* Si (silicon), Ba substitutional (Ba_Si), charge +1, 1 unpaired electron, Ba relaxed off the site, no free-carrier scattering: HSE06 (partly with r²SCAN force constants) + T-matrix and Boltzmann transport (remark: the same calculation in r2SCAN missed its lab check on dopants that give free carriers; leaves out scattering by the defect's spin or reorientation; from a small supercell, whose images affect the defect strongly; rough, as an atom is too loosely held to be harmonic) defect concentration for a 10% reduction in lattice thermal conductivity at 300 K 7.3e+17 cm^-3, defect concentration for a 50% reduction in lattice thermal conductivity at 300 K 1.8e+19 cm^-3